Calculated properties

[LAK + Boltzmann transport with a constant mean free path] A15 Zr₃Au, relaxed using the r2SCAN functional (remark: not checked against measurements): orbital MR (B ⊥ I, Bλ = 100 T nm, three-axis average) = 1.8 %, orbital MR (B ⊥ I, Bλ = 1000 T nm, three-axis average) = 49 %, orbital LMR at B × MFP = 100 T nm (mean of three axes) = 0.73 %, orbital LMR at B × MFP = 1000 T nm (mean of three axes) = 9.9 %
[r2SCAN+rVV10] Pca2₁ HfO₂ with 6.25% In on cation sites, compensated by vacancies on 1.56% of O sites, no applied stress, Hf₃₀In₂O₆₃ quasirandom supercell (one configuration), homogeneous reversal via polar-spacer layer interchange (remark: not checked against measurements): energy of the polarization-reversed state with respect to the starting state, for a fixed dopant arrangement = 8.0 meV per formula unit, ½ΔP on switching, c-axis component = 50.1 μC/cm²
[optB88-vdW//rev-vdW-DF2] CH₂CH₂CH₂CH₂CH₂CH ring adsorbed on Ir(111) (remark: the same calculation in rev-vdW-DF2 missed its lab check): formation energy relative to CH₄(g) and H₂(g) = 3.47 eV
[transition-state theory on rev-vdW-DF2//r2SCAN+rVV10] Si(100)-(2×1):H with one H per dimer atom, reaction Si-H* + Ru(EtCp)(dmpd) → Si-Ru(EtCp)* + Hdmpd (Ru(EtCp)(dmpd) = (2,4-dimethylpentadienyl)(ethylcyclopentadienyl)ruthenium), cell footprint 1.18 nm², gas pressure set to 10 Pa (remark: this method missed its lab check on sticking probabilities; crowded by its periodic images): Arrhenius activation energy at 250 °C, relative to the adsorbed state = 1.49 eV, log10 of the rate constant from the adsorbed state in s⁻¹ at 250 °C = -1.0, base-10 logarithm of the reverse rate coefficient in s⁻¹ at 250 °C = 1.2, log10 γ (γ = reaction probability per collision) at 250 °C = -13.8
[HSE06 on r2SCAN geometries] reduced-density amorphous InGaZnO₄ (ρ = 5.24 g cm⁻³), O atom (bonded to 1 In and 2 Ga; 2.85 Å from the defect) at an O vacancy holding two H (charge +2; as one H on metal and a hydroxyl; the missing O was bonded to 2 Ga and 2 Zn; nearest metals Ga at 1.8 Å, Ga at 1.9 Å, Zn at 2.6 Å, Zn at 3.4 Å and Zn at 3.6 Å) (remark: such values missed their lab check; a learned potential made the glass; includes a lasting rearrangement of the glass): C_Q (e²qQ/h) of ¹⁷O = 5.85 MHz
[rev-vdW-DF2] atomic chlorine adsorbed on ruthenium (0001) with chlorine preadsorbed at 7.9 atoms/nm², slab area 1.02 × 10⁻¹⁴ cm² per cell: minimum bond length from adsorbed-species chlorine to surface ruthenium = 2.50 Å
[r2SCAN+rVV10] amorphous SiO₂ surface with an OH density of 4.1 nm⁻², full inhibitor layer of trichloro(propyl)silane (bound by Si(nPr)Cl3 + H* → SiC3H7Cl2* + HCl), 1.45 nm² surface unit cell, packing density 2.8 molecules/nm² (remark: one patch of a glass that a learned potential made; the slab has a lower form; this layer may not form): slab HOMO energy vs. vacuum = -7.45 eV, vacuum-referenced conduction band minimum (CBM) of the slab = -1.86 eV
[r2SCAN+rVV10] (2,4-dimethylpentadienyl)(ethylcyclopentadienyl)ruthenium adsorbed on W(110), with half a layer of O in threefold hollows (2×1), coverage 0.88 per nm², intact (remark: not checked against measurements): adsorbate binding energy E_b (more negative = stronger binding) = -1.19 eV
[ωB97M-V/C-PCM//B3LYP-D4 with no outer waters] the aqueous equilibrium [Ru(H2O)6]³⁺ + C2H8N2 ⇌ [Ru(C2H8N2)(H2O)4]³⁺ + 2 H2O, ligand, in any protonation state: ethylenediamine (remark: the same calculation in ωB97M-V/SMD missed its lab check): log10 of the stability constant at 25 °C = 34.5
[PBE0-D3(BJ) on r2SCAN+rVV10 geometries] borosilicate glass (Si₃₀B₈O₇₂ model, Si:B = 15:4), one Ar atom, deepest energy well in a single cell, centered 3.57 Å from the closest atom of the undisturbed matrix, with a closest contact of 3.58 Å between Ar and O (remark: not checked against measurements; the glass is a bond-switching model): insertion energy (from the gas phase, negative when bound) = -0.27 eV
[RPBE//rev-vdW-DF2] SiF₄ adsorbed on the Ni/Si termination of NiSi(111) (remark: the same calculation in rev-vdW-DF2 missed its lab check): adsorption energy ΔE_ads (exothermic negative) = 0.09 eV, ΔE_form with HF, SiH₄ and H₂ gases as the energy reference = -4.54 eV
[HSE06 (partly with r2SCAN force constants) + T-matrix and Boltzmann transport] cubic BAs (F-43m), Sn on B's site, charge +1, no free-carrier scattering, 1e20 defects/cm³ (remark: the same calculation in r2SCAN missed its lab check on dopants that give free carriers; from a small supercell, whose images affect the defect strongly): ⟨τ_ph-def⁻¹⟩ at 1.5 THz (mass difference only) = 0.57 ns⁻¹, ⟨τ_ph-def⁻¹⟩ at 2 THz (mass difference only) = 2.3 ns⁻¹, ⟨τ_ph-def⁻¹⟩ at 3 THz (mass difference only) = 32 ns⁻¹, ⟨τ_ph-def⁻¹⟩ at 4 THz (mass difference only) = 130 ns⁻¹, ⟨τ_ph-def⁻¹⟩ at 6 THz (mass difference only) = 37 ns⁻¹, ⟨τ_ph-def⁻¹⟩ at 8 THz (mass difference only) = 45 ns⁻¹